TaCo2Ni, (100) film, about 9 Å thick, with Cu for the outermost Co by HISS -> total magnetic moment per atom 0.3 μB per atom
hexagonal Ti2W2AlC3 in P63mc, hexagonal, Ta dopant on a Ti site (6-fold site), 6.25% Ta substitution by DFT-r2SCAN -> electronic DOS in a window of about ±0.4 eV centered on the Fermi energy 0.294 states/eV per atom
hexagonal TaWSe4 in P-6m2, hexagonal, neutral antisite Se on the W sublattice, 24 atoms per supercell by DFT (LDA) -> electronic DOS in a window of about ±0.4 eV centered on the Fermi energy 0.516 states/eV per atom
ZrTaC2 in P4/nmm, (101) surface, 9.1 Å film by DFT (LDA) -> electronic DOS in a window of about ±0.2 eV centered on the Fermi energy 0.255 states/eV per atom
tetragonal LaAgCuGe2 in I-4m2, tetragonal by DFT-r2SCAN -> unit cell dimension a 4.299 angstrom, unit-cell edge length c 10.59 angstrom, volumetric mass density 7.727 g/cm^3, average nearest-neighbor distance 2.681 angstrom, minimum nearest-neighbour distance 2.492 angstrom
tetragonal Fe3RhCo2(110) surface in P4/mmm, tetragonal, 8.1-Å-thick slab by PET-OMat-S (machine-learned potential) -> specific surface energy 2.1 J/m²
hexagonal V3Ag2SbS6 in P-62m, hexagonal, neutral vanadium vacancy, relative to the pure elements, supercell of 36 atoms by DFT-r2SCAN -> defect formation enthalpy ΔH_f 5.0 eV
monoclinic Pb5SSe2Te2(010) surface in C2/m, monoclinic, 8.8-Å-thick slab by WC (remark: doubtful: it includes the strain energy of another functional's geometry) -> specific surface energy 0.4 J/m²
orthorhombic Ti2N2O in Cmc21, orthorhombic by DFT (LDA) -> mean atomic volume 16 Å³ per atom
tetragonal Cu2InMnSe4 in I-42m, tetragonal, Ga dopant on an In site, substitution level 1/4 by DFT-PBEsol -> electronic DOS in a window of about ±0.4 eV centered on the Fermi energy 0.332 states/eV per atom, spin polarisation near the Fermi level 73.21 %, total spin moment per cell 16 μB, largest local magnetic moment (spin contribution) 3.803 μB
orthorhombic Pb7HgTe8 in Pmmm, orthorhombic, Bi dopant on a Te site (site 1 of 5), substitution level 1/16 by DFT-r2SCAN -> energy of substitution 1.7 eV
orthorhombic HfZrSn in Pnma, orthorhombic by DFT-r2SCAN -> mean atomic volume 22 Å³ per atom
Ti2CuH2 in I4/mmm, Ni substituting for Cu, 1 in 5 by DFT-r2SCAN -> electronic DOS in a window of about ±0.4 eV centered on the Fermi energy 0.718 states/eV per atom
tetragonal CaIrSn(100) surface in P4/nmm, tetragonal, 11.0-Å-thick slab by WC (remark: doubtful: it includes the strain energy of another functional's geometry) -> specific surface energy 1.0 J/m²
hexagonal Sc2ZrO(10-10) surface in P63/mmc, hexagonal, 8.2-Å-thick slab by DFT-PBEsol -> electronic DOS in a window of about ±0.2 eV centered on the Fermi energy 1.141 states/eV per atom
cubic Ca6GeO8 in Fm-3m, cubic, neutral O vacancy (5-fold site), 30 atoms per supercell by DFT-r2SCAN -> largest displacement magnitude among host-lattice atoms 0.661 angstrom
tetragonal Pd3Te in I-4, tetragonal by WC -> computed bandgap energy 0.0 eV [experiment: Pd3Te (phase not stated): band gap 0 eV (a metal, no gap)]
monoclinic YBiO4(010) surface in C2/c, monoclinic, 16.6-Å-thick slab by vdW-DF-C09 -> computed minimum vertical band gap 1.062 eV
tetragonal Zr5Ti4Ir4(110) surface in I4/m, tetragonal, 22.4-Å-thick slab by DFT (LDA) -> vacuum work function 3.1 eV
orthorhombic ZrTiTa2Si8 in Amm2, orthorhombic, neutral antisite Ti on the Si sublattice (next to 4 Si, 2 Ta and 2 Ti), 36 atoms per supercell by DFT-HSE06 -> electronic DOS in a window of about ±0.4 eV centered on the Fermi energy 0.328 states/eV per atom
hexagonal Ti3Co2Al3 in P-62m, hexagonal, neutral antisite Ti on the Co sublattice, relative to the pure elements, supercell of 24 atoms by MACE-MPA-0 (machine-learned potential) -> defect formation enthalpy ΔH_f 1.7 eV
tetragonal NiRu8 in I4/mmm, tetragonal by DFT-r2SCAN -> mean atomic volume 13 Å³ per atom
orthorhombic TaNiTe2 in Pmna, orthorhombic, two-dimensional structure, 1L by r2SCAN+rVV10 -> formation energy per atom -0.3 eV atom⁻¹
monoclinic Zn3PBrI2 in Pm, monoclinic, neutral I vacancy (3-fold site), 28 atoms per supercell by r2SCANh -> computed largest energy gap near the Fermi level 1.261 eV, computed highest occupied to lowest unoccupied eigenvalue gap 1.261 eV, total spin moment per cell 1 μB, largest local magnetic moment (spin contribution) 0.091 μB